Calculated properties

With r2SCAN+rVV10, we obtain for Ag (space group P3̄m1, #164) (remark: with most of the surface rearranged) an area-averaged γ of the equilibrium crystal shape (ECS) of 1.00 J m⁻², a Wulff area ratio A_{hkl}/A_total for the dominant form of 36 %, a flatness of the equilibrium crystal shape of 1.51, a degree of elongation of the equilibrium particle shape of 1, an equilibrium crystal shape (ECS) sphericity Ψ of 0.90 and a nanoparticle formation energy (size 5 nm) of 0.201 eV atom⁻¹. Experiment gives Ag (Fm-3m) a mean surface energy of 1.13 J/m². With r²SCAN, we obtain for Zr3Fe2Ge2Si (space group Cmcm) a calculated band gap of 0.00 eV.